Simulation summary

barium silver aluminum germanide (Ba2AgAl4Ge3) (P-4m2) | DFT-r2SCAN | plasma frequency 3.47 eV | root-mean-square Fermi velocity 6.00 ×10⁵ m/s | ρλ 27.7 ×10⁻¹⁶ Ω m² | ħω_p,min 1.52 eV | Drude plasma energy (maximum over directions) 4.11 eV | product of resistivity and electron mean free path along the most favourable axis 20.4 ×10⁻¹⁶ Ω m²
La-Pd-Al compound La3Pd4Al4 (Immm) | DFT-r2SCAN | density of electronic states at εF 0.44 per eV per atom